When Ag2HgGeTe4 (No. 82) is calculated with PET-OMAD-S (machine-learned potential), the elastic constant C44 is 18.19 GPa, the Poisson's ratio (Hill average) is 0.361, the longitudinal speed of sound in a polycrystal is 3.057 km/s, the transverse speed of sound in a polycrystal is 1.425 km/s and the elastic Debye temperature is 151.3 K.
When Cr4Al (No. 87) is calculated with PET-OMat-S (machine-learned potential), the elastic constant C44 is 105.4 GPa, the Poisson's ratio (Hill average) is 0.271, the longitudinal speed of sound in a polycrystal is 7.096 km/s, the transverse speed of sound in a polycrystal is 3.977 km/s and the elastic Debye temperature is 575.3 K.
When ScPtAu (I4mm) is calculated with HSE06 hybrid DFT, the elastic constant C44 is 60.26 GPa and the Poisson's ratio (Hill average) is 0.350.
We ran PET-OMat-S (machine-learned potential) on YPt2B2C (yttrium platinum borocarbide) (No. 139) and found that its elastic constant C44 is 60.46 GPa and its Poisson's ratio (Hill average) is 0.321.